First-principles data

[B2GP-PLYP-D3(BJ)//ωB97X-D3(BJ)] loss of Cl⁻ from GeF2Cl on gas-phase electron attachment to leave neutral GeF2 (remark: not checked against measurements): thermochemical threshold energy at 0 K = -1.91 eV
[B2GP-PLYP-D3(BJ)//ωB97X-D3(BJ)] gas-phase dissociative electron attachment e⁻ + MoOCl(OMe) → MoO(OMe)⁻ + Cl (remark: not checked against measurements): thermochemical threshold energy at 0 K = 3.41 eV
[ωB97M-V//ωB97X-D3(BJ)] gas-phase dissociative ionization e⁻ + SeH(tBu) → SeH⁺ + tBu + 2 e⁻ (remark: not checked against measurements): thermochemical threshold energy at 0 K = 12.25 eV
[ωB97M-V//ωB97X-D3(BJ)] gas-phase ion-pair formation e⁻ + Si(nPr)F2 → Si(nPr)F⁺ + F⁻ + e⁻ (remark: not checked against measurements): thermochemical threshold energy at 0 K = 9.99 eV
[PBE0-D3(BJ)//ωB97X-D3(BJ)] electron-attachment-induced fragmentation of vapor-phase WI6 into WI5⁻ and neutral I (remark: not checked against measurements; the neutral has a lower form): thermochemical threshold energy at 0 K = -2.79 eV
[r²SCAN-D4//ωB97X-D3(BJ)] the gas-phase dissociative ionization e⁻ + MoCl3Br2 → MoCl3Br⁺ + Br + 2 e⁻ (remark: not checked against measurements): thermochemical threshold energy at 0 K = 9.97 eV
[CCSD(T)//ωB97X-D3(BJ)] gas-phase ion-pair formation e⁻ + Si(OMe) → Si⁻ + OCH3⁺ (rearranged) + e⁻ (remark: not checked against measurements): thermochemical threshold energy at 0 K = 10.28 eV
[ωB97M-V//ωB97X-D3(BJ)] dissociative electron capture by SnCl(NH2)2 in the gas phase giving SnCl(NH2) + NH2⁻ (remark: not checked against measurements): thermochemical threshold energy at 0 K = 0.51 eV
[r²SCAN-D4//ωB97X-D3(BJ)] dissociative electron ionisation of an isolated ZrF4(OH2) molecule into ZrF3(OH2)⁺, atomic fluorine and 2 outgoing electrons (remark: not checked against measurements): thermochemical threshold energy at 0 K = 12.97 eV
[B2GP-PLYP-D3(BJ)//ωB97X-D3(BJ)] the gas-phase dissociative electron attachment e⁻ + Si(NH3) → Si⁻ + NH3 (remark: not checked against measurements): thermochemical threshold energy at 0 K = -0.34 eV
[PBE0-D3(BJ)//ωB97X-D3(BJ)] electron-attachment-induced fragmentation of vapor-phase SnH2(NH2)2 into SnH(NH2)2⁻ and neutral H (remark: not checked against measurements): thermochemical threshold energy at 0 K = 1.14 eV
[r²SCAN-D4//ωB97X-D3(BJ)] gas-phase dipolar dissociation e⁻ + ZrF → Zr⁺ + F⁻ + e⁻ (remark: not checked against measurements; a ground state's spin is unsure; an atom's spin-orbit lowering may be too small): thermochemical threshold energy at 0 K = 9.56 eV
[B2GP-PLYP-D3(BJ)//ωB97X-D3(BJ)] gas-phase dissociative ionization e⁻ + AlMe2(NiPr2) → AlMe2⁺ + NiPr2 + 2 e⁻ (remark: not checked against measurements): thermochemical threshold energy at 0 K = 10.10 eV
[PBE0-D3(BJ)//ωB97X-D3(BJ)] the gas-phase dissociative electron attachment e⁻ + BF2(NH2) → BF(NH2)⁻ + F (remark: not checked against measurements): thermochemical threshold energy at 0 K = 6.84 eV
[CCSD(T)//ωB97X-D3(BJ)] gas-phase ion-pair formation e⁻ + SiF3(OMe) → SiF2(OMe)⁺ + F⁻ + e⁻ (remark: not checked against measurements): thermochemical threshold energy at 0 K = 11.59 eV
[CCSD(T)//ωB97X-D3(BJ)] gas-phase dissociative ionization e⁻ + Zn(iBu) → Zn + iBu⁺ (rearranged) + 2 e⁻ (remark: not checked against measurements): thermochemical threshold energy at 0 K = 7.24 eV